* reactant complex of the gas-phase reaction Ti(N(CH3)2)4 + cyclo[NHSiH2NHSiH2] → Ti(NHSiH2NHSiH2N(CH3)2)(N(CH3)2)3, singlet; second reactant: a molecular model of a silazane ring of two Si; surface modeled: silicon nitride: ωB97X-D3(BJ) length of the additional Ti-Si bond between the two reactants 2.73 Å, Mayer bond order of the additional Ti–Si bond between the two reactants 0.23, length of the additional Ti-H bond between the two reactants 1.86 Å, Mayer bond order of the additional Ti–H bond between the two reactants 0.39, Σq_Hirshfeld (atoms of reactant 1) 0.10 e